First-principles data

compound	symmetry	system	method	remark	enthalpy of solution from the pure element [eV]
monoclinic Pd7 Se2	P21/c, #14	V at infinite dilution	r2SCAN meta-GGA	it replaces Se; with a chemical potential of -0.8 eV for the replaced atom	-0.63
cubic Ge1 Ir1 Mn3	P213, #198	As at infinite dilution	r2SCAN meta-GGA	it replaces Ge; with a chemical potential of -0.21 eV for the replaced atom	0.06
Nb3B3C	Cmcm	dilute Sb solute	r2SCAN meta-GGA	it replaces Nb; with a chemical potential of -1.38 eV for the replaced atom	5.08
orthorhombic La1 Ni1 Sn1	Pnma, #62	Y at infinite dilution	r2SCAN meta-GGA	it replaces La; with a chemical potential of -0.94 eV for the replaced atom	-0.89
tetragonal Ag2 Ba1 Sn2	I4/mmm, #139	Mn at infinite dilution	r2SCAN meta-GGA	it replaces Ag; with a chemical potential of -0.04 eV for the replaced atom	0.12
La3Ir3O11	Pn-3	dilute Bi solute	r2SCAN meta-GGA	it replaces La; with a chemical potential of -7.81 eV for the replaced atom	-1.93
C49 zirconium disilicide	-	Ge at infinite dilution	r2SCAN meta-GGA	it replaces Si; with a chemical potential of -0.01 eV for the replaced atom	0.06
B1 yttrium arsenide	-	Cu at infinite dilution	r2SCAN meta-GGA	it replaces As; with a chemical potential of -3.63 eV for the replaced atom	0.26
tetragonal La3 N6 V2	I4/mmm, #139	Ir at infinite dilution	r2SCAN meta-GGA	it replaces V; with a chemical potential of -2.29 eV for the replaced atom	0.81
MgZr5N6	C2/m	dilute P solute	r2SCAN meta-GGA	it replaces N; with a chemical potential of -2.79 eV for the replaced atom	0.53
fluorite-type purple plague	-	Cu at infinite dilution	r2SCAN meta-GGA	it replaces Au; with a chemical potential of -1.45 eV for the replaced atom	-0.58
titanium nitride (TiN)	-	In at infinite dilution	r2SCAN meta-GGA	it replaces Ti; with a chemical potential of -2.86 eV for the replaced atom	3.08
cubic Mo1 W1	Fd-3m, #227	Cu at infinite dilution	r2SCAN meta-GGA	it replaces Mo; with a chemical potential of 0.0 eV for the replaced atom	1.32
orthorhombic nickel germanide	-	Rh at infinite dilution	r2SCAN meta-GGA	it replaces Ni; with a chemical potential of -0.53 eV for the replaced atom	-1.14
α-SnO	P4/nmm	dilute Cu solute	r2SCAN+rVV10	it replaces Sn; with a chemical potential of 0.0 eV for the replaced atom	1.79
Nb2AlC MAX phase	P63/mmc, #194	Sn at infinite dilution	r2SCAN meta-GGA	it replaces Al; with a chemical potential of -0.49 eV for the replaced atom	-0.15
rock-salt TiC	Fm-3m	dilute Si solute	r2SCAN meta-GGA	it replaces Ti; with a chemical potential of -1.96 eV for the replaced atom	2.49
orthorhombic B3 Nb2	Cmcm, #63	dilute C_B	r2SCAN meta-GGA	with a chemical potential of -0.56 eV for the replaced atom	1.54
orthorhombic Co3 Ga2 Ge1	Cmmm, #65	Fe at infinite dilution	r2SCAN meta-GGA	it replaces Ge; with a chemical potential of -0.21 eV for the replaced atom	-1.04
chalcopyrite CuInSe2	I-42d	dilute Te solute	r2SCAN meta-GGA	it replaces Se; with a chemical potential of -0.87 eV for the replaced atom	-0.36
δ-AuSn	P63/mmc	dilute Pt solute	r2SCAN meta-GGA	it replaces Au; with a chemical potential of -0.21 eV for the replaced atom	-1.10
cubic N7 O1 Ti8	Fm-3m, #225	Si at infinite dilution	r2SCAN meta-GGA	it replaces Ti; with a chemical potential of -1.0 eV for the replaced atom	2.89
cubic C3 N1 Ta4	Pm-3m, #221	Ge at infinite dilution	r2SCAN meta-GGA	it replaces Ta; with a chemical potential of -1.38 eV for the replaced atom	2.80
rhombohedral In3 Te4	R-3m, #166	Mo at infinite dilution	r2SCAN+rVV10	it replaces In; with a chemical potential of -0.52 eV for the replaced atom	0.67